First-principles data

crystal & space group & case & functional & ¹⁴N isotropic hyperfine coupling constant [MHz] & dipolar hyperfine coupling T of ¹⁴N (A∥ = A_iso + 2T) [MHz] & ¹⁴N nuclear quadrupole coupling constant [MHz] & integrated spin magnetization in the atom's Voronoi volume [electrons] \\
\hline
wurtzite AlN & P63mc & tantalum substituting for aluminum, charge 0, spin 1, about C3v symmetry, nucleus: N with 4 Al at 1.92 to 1.97 Å and 1 Ta at 2.65 Å, 2.65 Å from the atom with the most spin & DD-PBE0 on HSE06 geometries & -0.72 & -0.44 & 1.00 & 0.039 \\
wurtzite GaN & - & pair made of manganese substituting for gallium and fluorine in an interstitial position, charge -1, spin 2, about Cs symmetry, nucleus: N with 1 Mn at 1.95 Å and 3 Ga at 1.95 to 1.96 Å, 1.95 Å from the atom with the most spin & PBEsol on HSE06 geometries & -2.55 & -0.57 & -0.45 & 0.026 \\